Computed values

compound & functional & remark & result \\
\hline
amorphous silicon aluminum magnesium strontium oxide (Al/(Si+Al+Mg+Sr) = 0.16, Mg/(Si+Al+Mg+Sr) = 0.16, Sr/(Si+Al+Mg+Sr) = 0.11) & r2SCAN+rVV10 & a learned potential made the glass & density 2.79 g/cm³ \\
amorphous hafnium aluminum zirconium oxide (Al/(Hf+Al+Zr) = 0.37, Zr/(Hf+Al+Zr) = 0.06) & r2SCAN+rVV10 & a learned potential made the glass & density 7.330 g/cm³; Young's modulus 149.628 GPa; mean coordination of the cations 5.772; mean bond length 2.019 Å; formation energy -3.542 eV/atom \\
amorphous tantalum titanium oxide (Ti/(Ta+Ti) = 0.36) & r2SCAN+rVV10 & a learned potential made the glass & density 6.571 g/cm³; Young's modulus 98.317 GPa; mean coordination of the cations 5.674; mean bond length 1.956 Å; formation energy -3.100 eV/atom \\
a-Te-Ge-S (26 at.% Ge and 25 at.% S, balance Te) & r2SCAN+rVV10 & a learned potential made the glass & density 4.62 g/cm³ \\
amorphous Hf52Ba48 oxide & r2SCAN+rVV10 & a learned potential made the glass & density 7.02 g/cm³ \\
a-Te-Se-Ge (32 at.% Se and 22 at.% Ge, balance Te) & r2SCAN+rVV10 & a learned potential made the glass & density 4.965 g/cm³; Young's modulus 18.320 GPa; mean coordination 2.487; mean bond length 2.557 Å; formation energy -0.043 eV/atom \\
amorphous indium gallium aluminum zinc oxide (Ga/(In+Ga+Al+Zn) = 0.37, Al/(In+Ga+Al+Zn) = 0.13, Zn/(In+Ga+Al+Zn) = 0.07) & r2SCAN+rVV10 & a learned potential made the glass & density 5.81 g/cm³ \\
Ni-La-P metallic glass (12 at.% La and 6 at.% P, balance Ni) & r2SCAN & a learned potential made the glass & density 8.21 g/cm³ \\